- Si$_7$C, two-dimensional structure: DFT-PBEsol (remark: doubtful: the cell and its end members may not have kept one structure) energy of mixing from C and Si as such sheets 168.8 meV/atom